First-principles data

- FeCoTe2 (Imm2), (100) surface, 3.9 Å film: RPBE (remark: doubtful) net magnetization 0.39 μ_B/atom
- MoSeTe (No. 187), neutral Se vacancy (V_Se), 24-atom host supercell: LDA computed ε(lowest unoccupied) − ε(highest occupied) 0.038 eV